Calculated properties

Calculations on the scandium palladium antimonide Sc₂PdSb₃ [P4̄m2, #115] (under biaxial strain of -1.5% in the (001) plane) with SCAN yield a density of states within about 0.2 eV of the Fermi level of 0.565 states/eV per atom. Calculations on WZr2Mo2C5 [R3m] with PBEsol yield a density of states within about 0.2 eV of the Fermi level of 0.509 states/eV per atom. With r2SCAN, we obtain for PbCd₃S₃Se [P4/mmm, #123] a density of states within about 0.2 eV of the Fermi level of 0.116 states/eV per atom. With r2SCAN-L, we obtain for Sc4MgZnGa2 [P4/mmm] a density of states within about 0.2 eV of the Fermi level of 0.702 states/eV per atom. With vdW-DF, we obtain for Y3PtZn2 [P-3m1] a density of states within about 0.2 eV of the Fermi level of 0.599 states/eV per atom. With PBEsol, we obtain for YRu₂Cd₃ intermetallic [P6/mmm, #191] a density of states within about 0.2 eV of the Fermi level of 0.998 states/eV per atom. With HISS, we obtain for D022 Pt₃V [I4/mmm, #139] a density of states within about 0.2 eV of the Fermi level of 0.505 states/eV per atom, a spin polarisation near the Fermi level of 54.27 % and a largest spin moment on one atom of 2.011 μB. As measured, Pt3V (phase not stated) has an ordered moment of 1 μB (for V, 1.7 K, atomically ordered). Calculations on Cr2CoGe [P4/mmm] with PBEsol+SOC yield a density of states within about 0.2 eV of the Fermi level of 0.935 states/eV per atom. Calculations on the barium platinum phosphide BaPt₂P [I4₁/amd, #141] (under biaxial strain of +4.5% in the (110) plane) with PBEsol yield a density of states within about 0.2 eV of the Fermi level of 0.325 states/eV per atom, an energy relative to the unstrained cell of 34.67 meV/atom and a mean in-plane stress, positive in tension of 4.892 GPa. With MS-B86bl, we obtain for CoPd2 [Immm] (+2.25% biaxial strain in the (001) plane) a density of states within about 0.2 eV of the Fermi level of 0.569 states/eV per atom, a mean Fermi velocity of 5.191 10⁵ m/s, a spin polarisation near the Fermi level of -48.79 % and a largest spin moment on one atom of 2.200 μB. Calculations on the yttrium titanium nitride Y₃TiN [Pm3̄m, #221] with r2SCAN+SOC (remark: doubtful) yield a density of states within about 0.2 eV of the Fermi level of 0.562 states/eV per atom and a largest spin moment on one atom of 1.574 μB. Calculations on La2PdAs2 [P63/mmc] with r2SCAN+rVV10 yield a density of states within about 0.2 eV of the Fermi level of 0.183 states/eV per atom. With optB88-vdW, we obtain for MgPbBi2 [P4/mmm] a density of states within about 0.2 eV of the Fermi level of 0.519 states/eV per atom and a mean Fermi velocity of 8.475 10⁵ m/s. Calculations on the zirconium indium nitride Zr₂InN [P6₃/mmc, #194] (+0.5% uniaxial deformation along [0001]) with r2SCAN yield a density of states within about 0.2 eV of the Fermi level of 0.405 states/eV per atom, an energy relative to the unstrained cell of 0.253 meV/atom and a uniaxial stress, positive in tension of 0.867 GPa. With HSE06, we obtain for Hf₄BP₃ [Pm3̄m, #221] (1.5 GPa) a density of states within about 0.2 eV of the Fermi level of 0.223 states/eV per atom. With r2SCAN, we obtain for AuCu₄Ni₂ intermetallic [P1̄, #2] a density of states within about 0.2 eV of the Fermi level of 0.500 states/eV per atom. With LDA, we obtain for Nb2MoSe4Te2 [P3m1] a density of states within about 0.2 eV of the Fermi level of 0.814 states/eV per atom. With LDA, we obtain for MoNi₄ intermetallic [I4/m, #87] (under biaxial strain of -1% in the (110) plane) a density of states within about 0.2 eV of the Fermi level of 1.002 states/eV per atom. Calculations on V₂OF₅ [C2, #5] (under biaxial strain of -3.6% in the (001) plane) with PBEsol yield a density of states within about 0.2 eV of the Fermi level of 0.544 states/eV per atom, a spin polarisation near the Fermi level of 100 %, an energy relative to the unstrained cell of 3.822 meV/atom and a mean in-plane stress, positive in tension of -1.291 GPa. Calculations on Mg2Ge2Se3Te3 [Cm] (+2% biaxial strain in the (001) plane, other dimensions held) with LDA yield a density of states within about 0.2 eV of the Fermi level of 0.134 states/eV per atom. Calculations on HfFeAl5 [P4/mmm] (-3.6% biaxial strain in the (110) plane) with r2SCAN (remark: doubtful: the average over energy may be far from the value at the Fermi level itself, and can even change the other way) yield a density of states within about 0.2 eV of the Fermi level of 0.345 states/eV per atom. Calculations on NbCu₂ intermetallic [P6/mmm, #191] with OFR2 yield a density of states within about 0.2 eV of the Fermi level of 0.293 states/eV per atom and a mean Fermi velocity of 5.569 10⁵ m/s. Calculations on Hf3SiC [Cmcm] (-1.6% biaxial strain in the (001) plane) with r2SCAN yield a density of states within about 0.2 eV of the Fermi level of 0.484 states/eV per atom, an energy relative to the unstrained cell of 8.945 meV/atom and a mean in-plane stress, positive in tension of -5.594 GPa. Calculations on Ta₄Pt₅ intermetallic [I4/mmm, #139] (lattice parameters set to Ta₄Co₅ values) with optB86b-vdW yield a density of states within about 0.2 eV of the Fermi level of 0.776 states/eV per atom. Calculations on Pt₂NbSSe₅ [P3m1, #156] (2 GPa) with rev-vdW-DF2 yield a density of states within about 0.2 eV of the Fermi level of 0.369 states/eV per atom. With PBEsol, we obtain for Mg₂Sc₂Ti intermetallic [I4/mmm, #139] (+2.25% [001]/[110] shear strain) a density of states within about 0.2 eV of the Fermi level of 0.872 states/eV per atom, an energy relative to the unstrained cell of 2.013 meV/atom and a shear stress of 1.338 GPa. With PBEsol, we obtain for cobalt digermanide [P4₂/mnm, #136] (under biaxial strain of +2% in the (001) plane) a density of states within about 0.2 eV of the Fermi level of 0.581 states/eV per atom, an energy relative to the unstrained cell of 8.307 meV/atom and a mean in-plane stress, positive in tension of 3.889 GPa. Calculations on mercury telluride [P6₃/mmc, #194] (0.5 GPa) with optB86b-vdW yield a density of states within about 0.2 eV of the Fermi level of 0.563 states/eV per atom. Calculations on CoNi2Sn4 [R-3m] with r2SCAN yield a density of states within about 0.2 eV of the Fermi level of 0.476 states/eV per atom. Calculations on Ti₄AuZn₃ intermetallic [P4/mmm, #123] with HISS+SOC yield a density of states within about 0.2 eV of the Fermi level of 0.603 states/eV per atom. Calculations on Ni₂AgCu₅ intermetallic [Pmm2, #25] (-3% uniaxial deformation along [100]) with AM05 yield a density of states within about 0.2 eV of the Fermi level of 0.510 states/eV per atom. Calculations on SnHf₂S₄Te₂ [P3m1, #156] (ε_biax = -2.4% in the (0001) plane, all other strains zero) with HSE06+D3(BJ) yield a density of states within about 0.2 eV of the Fermi level of 0.162 states/eV per atom.